DFT results

orthorhombic CdHgMgTe3 (Imm2, orthorhombic), (010) surface plane, film 9.2 angstroms in thickness | DFT-r2SCAN | specific surface energy 0.26 J/m^2
rhombohedral Hg5SSe2Te2 (R3m, rhombohedral), (11-20) surface plane, film 8.8 angstroms in thickness | DFT-PBE (remark: doubtful: it includes the strain energy of another functional's geometry) | specific surface energy 0.05 J/m^2
monoclinic KS2Sb (C2/c, monoclinic), (001) surface plane, film 11.9 angstroms in thickness | PET-MAD-S 1.6 (machine-learned potential) | specific surface energy 0.17 J/m^2
trigonal CSi3 (P3m1, trigonal), (11-20) surface plane, film 10.1 angstroms in thickness | r2SCAN+rVV10 (remark: doubtful: it includes the strain energy of another functional's geometry) | specific surface energy 0.79 J/m^2
vacancy-ordered double perovskite Rb2TeCl6 (Fm-3m), (111) surface, 18.3 Å film | DFT-PBE | specific surface energy 0.04 J/m^2
orthorhombic NbTa (Cmmm, orthorhombic), (100) surface plane, film 9.8 angstroms in thickness | DFT-PBEsol | specific surface energy 2.67 J/m^2
W2Mo (Cmmm), (010) surface, 19.1 Å film | DFT-r2SCAN (remark: doubtful: it includes the strain energy of another functional's geometry) | specific surface energy 3.97 J/m^2
orthorhombic HfPdSi (Pnma, orthorhombic), (010) surface plane, film 7.7 angstroms in thickness | DFT-PBEsol | specific surface energy 2.54 J/m^2
tetragonal HfO4W (I-4m2, tetragonal), (100) surface plane, film 8.1 angstroms in thickness | vdW-DF-cx (remark: doubtful: it includes the strain energy of another functional's geometry) | specific surface energy 1.21 J/m^2
monoclinic C2GeSi3 (Cc, monoclinic), (010) surface plane, film 10.1 angstroms in thickness | PET-OMat-S (machine-learned potential) | specific surface energy 1.35 J/m^2
trigonal AlGa2P2Sb (P3m1, trigonal), (11-20) surface plane, film 6.1 angstroms in thickness | DFT-PBE | specific surface energy 0.59 J/m^2
pyrite-type PdSe2, (010) surface plane, film 6.4 angstroms in thickness | DFT-PBE (remark: doubtful: it includes the strain energy of another functional's geometry) | specific surface energy 0.11 J/m^2
rock salt OZn (Fm-3m, cubic), (110) surface plane, film 6.0 angstroms in thickness | PET-OMAD-S (machine-learned potential) | specific surface energy 1.50 J/m^2
B3 MgO, (110) surface plane, film 8.2 angstroms in thickness | DFT-PBEsol (remark: doubtful: it includes the strain energy of another functional's geometry) | specific surface energy 1.38 J/m^2 [lab value: MgO (Fm-3m): mean surface energy = 1 J/m² (298 K, in vacuum)]
TiW3Al2C2 (P3m1), (11-20) surface, 7.5 Å film | DFT-PBE (remark: doubtful: it includes the strain energy of another functional's geometry) | specific surface energy 2.65 J/m^2
Ga2AlAsSb2 (P3m1), (11-20) surface, 4.3 Å film | revPBE (remark: doubtful: it includes the strain energy of another functional's geometry) | specific surface energy 0.34 J/m^2